compound, system, method, remark, result
non-crystalline In–Ga–Zn oxide with [In]:[Ga]:[Zn] = 3:1:2, "O atom (bonded to 2 Ga and 1 Zn; 2.26 Å from the defect) at interstitial H (charge +1; as a hydroxyl; nearest metals Zn at 2.4 Å, In at 2.5 Å, Ga at 2.6 Å, Ga at 2.9 Å and In at 2.9 Å)", r2SCAN meta-GGA, "not checked against measurements; a learned potential made the glass; includes a lasting rearrangement of the glass; without the cell's charged background, about 0.2 eV higher per unit of positive charge; with the core hole its sign may differ", "O 1s binding energy shift in the initial-state approximation, relative to the O mean in the pristine film -0.03 eV; initial-state contribution to the O 1s binding energy shift, referenced to the same atom with no defect present -0.15 eV"
amorphous In-Ga-Zn oxide (In:Ga:Zn = 4:2:3), "O atom (bonded to 2 In and 1 Zn; 3.92 Å from the defect) at an O vacancy holding two H (charge +2; as one H on metal and a hydroxyl; the missing O was bonded to 1 In, 1 Ga and 2 Zn; nearest metals Ga at 1.8 Å, Zn at 2.1 Å, In at 2.5 Å, Zn at 2.9 Å and Zn at 3.5 Å)", r2SCAN meta-GGA, such values missed their lab check; a learned potential made the glass, ¹⁷O quadrupole coupling constant (C_Q) 5.42 MHz; asymmetry parameter η of the electric field gradient tensor 0.38
rocksalt-structured GaN with substitutional Y at a cation fraction of 4.17%, "stress-free, Ga46Y2N48 SQS supercell, one configuration", DFT-LDA, not checked against measurements, lattice parameter a 4.217 angstrom
non-crystalline In–Ga–Zn oxide with [In]:[Ga]:[Zn] = 2:1:3, "Ga atom (bonded to 4 O; 3.54 Å from the defect) at an O vacancy holding one H (charge +1; as H on metal; the missing O was bonded to 2 In, 1 Ga and 1 Zn; nearest metals In at 2.1 Å, In at 2.3 Å, Ga at 2.3 Å, Zn at 3.0 Å and Zn at 3.4 Å)", r2SCAN meta-GGA, "not checked against measurements; a learned potential made the glass; without the cell's charged background, about 0.2 eV higher per unit of positive charge; with the core hole its sign may differ", "Ga 1s binding energy shift in the initial-state approximation, relative to the Ga mean in the pristine film 0.06 eV; initial-state contribution to the Ga 1s binding energy shift, referenced to the same atom with no defect present 0.20 eV"
CsCl-type RuAl(110) / about 5 Å of melt-quenched TiN / CsCl-type RuAl(110) junction, "mean of 3 small samples, listed from the bottom up, close-packed rows parallel", r2SCAN meta-GGA, this method missed its lab check; a learned potential made the glass; the film has reacted with the leads, W_sep (rigid) at the weakest rigid cut 3.97 J/m2; W_sep (relaxed) at the weakest rigid cut 2.43 J/m2
the gas-phase dissociation SbMe2(iPr) → SbMe2 + iPr, -, B2GP-PLYP-D3(BJ)//ωB97X-D3(BJ), not checked against measurements, bond cleavage energy at 0 K 2.22 eV
gaseous HfCl3(OAc)⁺, "doublet, cation of: (acetato)trichlorohafnium", ωB97X-D3(BJ), -, highest Hirshfeld spin population among the chlorine atoms 0.50; Hirshfeld spin population on the acetato ligand 0.00
Ge(100)-(2×1):H with one H per dimer atom, "etch step (*Ge)2GeF2 + H2O(g) → (*Ge)GeF2(OH) + *GeH (H2O breaking the Ge-Ge back bond; once the site has reacted with 1 HF), A_cell = 1.28 nm²", transition-state theory on RPBE//r2SCAN+rVV10, r2SCAN+rVV10 missed its lab check on barriers, log₁₀ of the barrier-crossing rate (s⁻¹ per free site) from the gas phase at 25 °C and 1 Torr -22.2; log₁₀ of the barrier-crossing rate (s⁻¹ per free site) from the gas phase at 250 °C and 1 Torr -11.5; log₁₀ of the barrier-crossing rate (s⁻¹ per free site) from the gas phase at 600 °C and 1 Torr -5.7